CrAl [P4/nmm]
functional: r2SCAN meta-GGA
Debye temperature from elastic constants: 675.5 K

K2AlInSb2 [Cm]
functional: DFT (PBEsol)
Debye temperature from elastic constants: 157.3 K

gamma-CsPbI3
functional: DFT (PBEsol)
Debye temperature from elastic constants: 101.3 K

YAgAl [Imm2]
functional: r2SCAN meta-GGA
Debye temperature from elastic constants: 335.0 K

KO2Cl [Cmcm]
functional: DFT (PBEsol)
Debye temperature from elastic constants: 234.5 K

CaCdAs [C2/m], same cell size and shape as CaZnAs
functional: HSE06 hybrid DFT
Debye temperature from elastic constants: 247.8 K

InCrGaF6 [C2]
functional: DFT (PBEsol)
Debye temperature from elastic constants: 222.8 K

Al2NP [Pmn2_1]
functional: SOGGA11
Debye temperature from elastic constants: 549.5 K